First-principles data

Within ωB97X-D3(BJ), gaseous 4-MeC6H4NH2 (name: 4-methylaniline) is found to have a zero-point energy of 3.967 eV.
An H atom (neighbours Ga at 1.71 Å (which has 3 O), Ga at 1.72 Å (4 O); nearest O at 2.50 and 2.54 Å) at an O vacancy holding one H (charge 0; as H on metal; the missing O was bonded to 3 Ga; nearest metals Ga at 1.7 Å, Ga at 1.9 Å, Ga at 2.2 Å, Zn at 3.1 Å and Ga at 3.1 Å) in amorphous gallium zinc oxide with an atomic Ga:Zn ratio of 2:1 was studied in HSE06 on r²SCAN geometries (remark: a learned potential made the glass; this form is never the stable one in HSE06), where its net s spin on the atom (in its PAW sphere) equals 0.035 electrons.
the exchange reaction WF₆(g) + AlH(CH₃)₂(g) → WHF₅(g) + Al(CH₃)₂F(g) was studied in ωB97X-D3(BJ), where its W-H distance (new bond in the first product) equals 1.71 Å, its W-H Mayer bond order (new bond in the first product) equals 0.95, its Hirshfeld charge on the W in the first product equals 0.91 e, its Al-F distance (new bond in the second product) equals 1.67 Å, its Al-F Mayer bond order (new bond in the second product) equals 1.06 and its Hirshfeld charge on the Al in the second product equals 0.65 e.
Within r²SCAN ΔSCF on r²SCAN+rVV10 geometries, a Ga atom (bonded to 3 C, and to O of the surface) of intact adsorbed GaMe3 on α-cristobalite SiO2(101) with 2.4 OSiMe3 and 2.4 OH per nm² (coverage 0.61 per nm²) (remark: its lab check passed, but had no case like this; one of several forms of this termination; its calibration, in a metal, may not carry over) is found to have a core-level Ga 2p3/2 binding energy (from the vacuum level of the adsorbate-free surface, calibrated to one measured line) of 1121.30 eV.